Computed values

compound; case; method; remark; ⁶⁷Zn C_Q [MHz]; quadrupole asymmetry parameter η
amorphous indium zinc oxide with an atomic In:Zn ratio of 1:5; Zn atom (bonded to 5 O at 2.00 to 2.17 Å), melt-quench model no. 3, without defects; DFT (r2SCAN); "such values missed their lab check; a learned potential made the glass"; 18.6; 0.67
amorphous In-Zn oxide (In:Zn = 1:2); "Zn atom (bonded to 4 O; 3.15 Å from the defect) at an O vacancy with one H 2.5 Å away (charge -1; as H on metal; the missing O was bonded to 1 In and 3 Zn; the metals nearest to the vacant site are In at 1.6 Å, Zn at 1.8 Å, Zn at 1.8 Å, Zn at 2.1 Å and In at 3.4 Å)"; DFT (r2SCAN); "such values missed their lab check; a learned potential made the glass; it may ionize in a larger cell; metals trap two of the electrons, and in HSE06 such forms are almost never as stable as charge +1"; 16.1; 0.33